Crystal; Symmetry; System; Functional; Remark; Result
GeC₃; P4̄m2, No. 115; -; PET-OMAD-S (machine-learned potential); -; bulk modulus B0 263 GPa
α-NiMoO4; C2/m; In substituting for Ni (site 2 of 2), 1 in 4; DFT-HSE06; doubtful: it includes the strain energy of another functional's geometry; substitution energy E_sub 1.54 eV
ScCo4Sn2Ge4; I-42m; (001) surface, 8.3 Å film; DFT-r2SCAN; -; "⟨dNN⟩ 2.376 Å; slab thickness between the outermost nuclei 7.952 Å; shortest interatomic distance 2.272 Å"
(101)-oriented Pd₂AgCu₃ surface; P4/mmm, No. 123; d_slab = 5.7 Å; DFT-r2SCAN; -; E_surf 1.65 J m-2
Ta₂RuAl₃; P6₃/mmc, No. 194; -; OFR2; doubtful: it includes the strain energy of another functional's geometry; heat of formation -0.45 eV per atom
Cd2SnO4; Pbam; neutral Ti interstitial, 28-atom cell, from the pure elements; DFT-PBEsol; -; formation enthalpy 0.95 eV
SrRuGa; P4/nmm, No. 129; -; HSEsol; -; density of states within about 0.2 eV of the Fermi energy 0.371 states/eV per atom
LaCu₄P₃; P4/mmm, No. 123; As on the P site (AsP) (4-fold site), 1 out of 12; DFT (LDA); doubtful: it includes the strain energy of another functional's geometry; substitution energy E_sub 0.32 eV